Compound	Symmetry	System	Theory	Result
trigonal Pt2La2SbP	#156	(11-20)-oriented surface, 8.8 Å film	optB88-vdW	ionization energy 4.01 eV
AgSn2InTe4	P2/m	neutral Ag interstitial, 32-atom cell, from the pure elements	MACE-MPA-0 (machine-learned potential)	defect formation energy 0.57 eV